CH4 on GaN(0001) with 0.75 Cl per top Ga atom, non-dissociative adsorption, θ = 0.95 nm⁻²
functional: ωB97M-V//r2SCAN+rVV10
remark: not checked against measurements; the slab has an unscreened polarization field
adsorption energy (negative if bound): -0.13 eV

Zr(NMe2)4 adsorbed on bare Cu2O(111), non-dissociative adsorption, θ = 0.81 nm⁻²
functional: rev-vdW-DF2//r2SCAN+rVV10
remark: not checked against measurements
adsorption energy (negative if bound): -3.47 eV

SiMe4 adsorbed on bare GaAs(110), non-dissociative adsorption, θ = 0.74 nm⁻²
functional: ωB97M-V//r2SCAN+rVV10
remark: the same calculation in r2SCAN+rVV10 missed its lab check
adsorption energy (negative if bound): -0.57 eV

HI* on Cl-precovered Rh(111), 7.0 Cl nm⁻², surface cell area 1.01 nm²
functional: r2SCAN+rVV10//rev-vdW-DF2
remark: the same calculation in rev-vdW-DF2 missed its lab check on clean surfaces; an adsorbed state may be short-lived; the slab's lower magnetic state isn't used
adsorption energy (negative if bound): -0.46 eV
change in adsorption energy from the clean surface (positive if weaker): 0.44 eV

N2H4 adsorbate on the clean (0001) surface of titanium, non-dissociative adsorption, θ = 0.84 nm⁻²
functional: RPBE
remark: the same calculation in r2SCAN+rVV10 missed its lab check; the slab's magnetism is unchecked; at best metastable, as a reacted form is lower in r2SCAN+rVV10
adsorption energy (negative if bound): -0.82 eV

AlEt3 adsorbed on hydroxylated monoclinic HfO2(001), with 7.6 bridging OH per nm², non-dissociative adsorption, θ = 0.95 nm⁻²
functional: r2SCAN+rVV10
remark: not checked against measurements; counts from the monomer, though the vapour can be largely dimers
adsorption energy (negative if bound): -1.99 eV

O2 on fluorinated anatase-phase TiO2(001) carrying 4.7 singly bonded terminal F per nm², non-dissociative adsorption, θ = 0.78 nm⁻²
functional: HSE06-D3//r2SCAN+rVV10
remark: not checked against measurements; the real surface's reconstruction is left out
adsorption energy (negative if bound): -0.13 eV

NO adsorbed on Mo(110) precovered with 2.3 acac per nm², 1.75 nm² cell, acac: acetylacetonate
functional: r2SCAN+rVV10//rev-vdW-DF2
remark: the same calculation in rev-vdW-DF2 missed its lab check on clean surfaces; the layer has a lower arrangement that the search missed
adsorption energy (negative if bound): -3.79 eV

Ru(CH2CHCHCH2)(CO)3* on O-precovered Ru(0001), 10.1 O nm⁻², surface cell area 1.59 nm²
functional: rev-vdW-DF2
remark: this method missed its lab check on clean surfaces; a ligand is bound by another atom than usual
adsorption energy (negative if bound): -1.56 eV
change in adsorption energy from the clean surface (positive if weaker): 2.67 eV

Al(CH3CH(CH2)CH3)I2 adsorbed on Al/Cu-terminated θ-CuAl2(101)
functional: rev-vdW-DF2
remark: this method missed its lab check; some starts fell apart, so it may be short-lived
adsorption energy (negative if bound): -1.93 eV
formation energy (against Al(s), CH4(g), HI(g) and H2(g)): -1.33 eV

C2H4(ads) on Ni2Al3(10-11) with Al termination
functional: rev-vdW-DF2
remark: this method missed its lab check
adsorption energy (negative if bound): -1.66 eV
formation energy (against CH4(g) and H2(g)): 0.70 eV

Al(N(CH3)2)3 adsorbed on Al-terminated RuAl(100) precovered with 6.2 CO per nm², surface cell area 1.61 nm²
functional: RPBE//rev-vdW-DF2
remark: the same calculation in rev-vdW-DF2 missed its lab check on clean surfaces; an adsorbed state may be short-lived
adsorption energy (negative if bound): 0.92 eV

AlI3 adsorbed on the CH3CH(CH3)O-precovered Al-terminated Al3Ti(110) surface (3.6 CH3CH(CH3)O/nm²), surface cell area 1.4 nm²
functional: optB88-vdW//rev-vdW-DF2
remark: the same calculation in rev-vdW-DF2 missed its lab check on clean surfaces; the layer rearranges into a higher form than its reference, and a lower one may exist; an adsorbed state may be short-lived; it may split as it lands
adsorption energy (negative if bound): -1.07 eV
change in adsorption energy from the clean surface (positive if weaker): 1.30 eV

MeCp-precovered Ir(211) (1.6 ligands/nm²) with adsorbed CH3OH, surface cell area 1.82 nm²
functional: RPBE//rev-vdW-DF2
remark: the same calculation in rev-vdW-DF2 missed its lab check on clean surfaces
adsorption energy (negative if bound): -0.07 eV

O2 on clean InAs(110), non-dissociative adsorption, θ = 0.64 nm⁻²
functional: RPBE-D3//r2SCAN+rVV10
remark: the same calculation in r2SCAN+rVV10 missed its lab check; a bond of the surface opens
adsorption energy (negative if bound): -0.66 eV

RuCl4 adsorbed on Ru/Si-terminated CsCl-type RuSi(110) precovered with 16.5 Ru per nm², surface cell area 0.97 nm²
functional: rev-vdW-DF2
remark: this method missed its lab check on clean surfaces; the program warned about an electronic state; an adsorbed state may be short-lived; it may split as it lands
adsorption energy (negative if bound): -7.12 eV
change in adsorption energy from the clean surface (positive if weaker): -2.77 eV

I-precovered (5.9 atoms/nm²), Si-terminated C54-TiSi2(111) with adsorbed Ti(CH3)Cl3, surface cell area 1.36 nm²
functional: optB88-vdW//rev-vdW-DF2
remark: the same calculation in rev-vdW-DF2 missed its lab check on clean surfaces; an adsorbed state may be short-lived; the layer has a lower arrangement that the search missed
adsorption energy (negative if bound): -0.63 eV

Co(iPr-dad)2 adsorbed on Co/Si-terminated CoSi(100) precovered with 1.9 N(CH3)2 per nm², 1.56 nm² cell, iPr-dad: 1,4-diisopropyl-1,4-diazabutadiene
functional: r2SCAN+rVV10//rev-vdW-DF2
remark: the same calculation in rev-vdW-DF2 missed its lab check on clean surfaces; the energy of spin polarization is rev-vdW-DF2's; the slab's lower magnetic state isn't used
adsorption energy (negative if bound): -1.40 eV
change in adsorption energy from the clean surface (positive if weaker): 0.72 eV

RuCp2 adsorbed on Ge(100)-(2×1), with one SH and one H on each dimer, and every SH on the same side of the row, non-dissociative adsorption, θ = 0.78 nm⁻²
functional: rev-vdW-DF2//r2SCAN+rVV10
remark: not checked against measurements
adsorption energy (negative if bound): -0.62 eV

adsorbed CH4 on the hydroxylated (001) surface of monoclinic ZrO2, with 7.5 bridging OH groups per nm², non-dissociative adsorption, θ = 0.93 nm⁻²
functional: RPBE-D3//r2SCAN+rVV10
remark: not checked against measurements
adsorption energy (negative if bound): -0.25 eV

SiH4/Si-terminated Mo3Si(110) with an Br precoverage of 7.4 nm⁻², surface cell area 1.35 nm²
functional: optB88-vdW//rev-vdW-DF2
remark: the same calculation in rev-vdW-DF2 missed its lab check on clean surfaces
adsorption energy (negative if bound): -0.25 eV

cyclo[CH(SiI3)CHCHCHCH]* on Si/Ti-terminated Ti5Si3(0001)
functional: r2SCAN+rVV10//rev-vdW-DF2
remark: the same calculation in rev-vdW-DF2 missed its lab check; run without spin, with rev-vdW-DF2's change with spin added; the program warned about an electronic state; some starts fell apart, so it may be short-lived
adsorption energy (negative if bound): -2.58 eV
formation energy (against HI(g), SiH4(g), CH4(g) and H2(g)): 1.92 eV

MoO2Cl2 on the Si-terminated (112) surface of tetragonal MoSi2 bearing 6.5 CH3 species per nm², surface cell area 1.24 nm²
functional: rev-vdW-DF2
remark: this method missed its lab check on clean surfaces; the surface itself rearranges; the layer rearranges into a higher form than its reference, and a lower one may exist; it may split as it lands; the layer has a lower arrangement that the search missed; may include a further rebuilding of the surface
adsorption energy (negative if bound): -2.50 eV

acetic acid adsorbed on β-Si3N4(0001) with 6.0 Si-H and 6.0 NH per nm², non-dissociative adsorption, θ = 0.67 nm⁻²
functional: HSE06-D3//r2SCAN+rVV10
remark: not checked against measurements
adsorption energy (negative if bound): -0.56 eV